Computed values

compound; symmetry; method; remark; energy of mixing from MgRh2Si and MgRh2Al in the Fm-3m structure [meV/atom]
Mg2Rh4AlSi; P4/mmm; HSE06; doubtful; -42.49